DFT results

amorphous Ga2O3, O atom (bonded to 2 Ga; 1.63 Å from the defect) at interstitial H (charge +1; as a hydroxyl; nearest metals Ga at 2.4 Å, Ga at 2.4 Å, Ga at 2.7 Å, Ga at 2.7 Å and Ga at 2.7 Å)
functional: DFT-r2SCAN
remark: not checked against measurements; a learned potential made the glass; without the cell's charged background, about 0.2 eV higher per unit of positive charge; with the core hole its sign may differ
initial-state oxygen 1s core-electron binding energy minus its mean value in the film without defects: -0.26 eV
initial-state O 1s core-level binding energy shift relative to the same atom in the defect-free structure: 0.26 eV

amorphous InGaZnO4 quenched at 3 K/ps, O atom (bonded to 1 In, 2 Ga and 1 Zn; 2.62 Å from the defect) at interstitial H (charge -1; as H on metal; nearest metals Ga at 1.6 Å, Zn at 1.8 Å, Zn at 2.5 Å, Ga at 2.6 Å and Zn at 2.7 Å)
functional: DFT-r2SCAN
remark: not checked against measurements; a learned potential made the glass; usually not the lowest form at this charge; without the cell's charged background, about 0.2 eV higher per unit of positive charge; with the core hole its sign may differ
initial-state oxygen 1s core-electron binding energy minus its mean value in the film without defects: 0.05 eV
initial-state O 1s core-level binding energy shift relative to the same atom in the defect-free structure: 0.08 eV

amorphous 3:1:2 indium-gallium-zinc oxide, O atom (bonded to 2 In and 2 Zn; to 1 In and 2 Zn without the defect; 3.00 Å from the defect) at interstitial H (charge -1; as H on metal; nearest metals Ga at 1.6 Å, Zn at 2.1 Å, In at 3.1 Å, Zn at 3.2 Å and In at 3.3 Å)
functional: DFT-r2SCAN
remark: not checked against measurements; a learned potential made the glass; usually not the lowest form at this charge; includes a lasting rearrangement of the glass; without the cell's charged background, about 0.2 eV higher per unit of positive charge; with the core hole its sign may differ
initial-state oxygen 1s core-electron binding energy minus its mean value in the film without defects: -0.47 eV
initial-state O 1s core-level binding energy shift relative to the same atom in the defect-free structure: 0.22 eV

amorphous In-Ga oxide (In:Ga = 3:1), O atom (neighbours In at 2.12 Å (which has 5 O), In at 2.16 Å (5 O), In at 2.27 Å (5 O), In at 2.34 Å (4 O); 3.14 Å from the defect) at an O vacancy holding one H (charge -1; as H on metal; the missing O was bonded to 4 In; nearest metals Ga at 1.6 Å, In at 2.2 Å, In at 2.3 Å, In at 2.6 Å and In at 3.7 Å)
functional: DFT-r2SCAN
remark: not checked against measurements; a learned potential made the glass; it may ionize in a larger cell; metals trap two of the electrons, and in HSE06 such forms are almost never as stable as charge +1; without the cell's charged background, about 0.2 eV higher per unit of positive charge; with the core hole its sign may differ
initial-state oxygen 1s core-electron binding energy minus its mean value in the film without defects: 0.30 eV
initial-state O 1s core-level binding energy shift relative to the same atom in the defect-free structure: 0.45 eV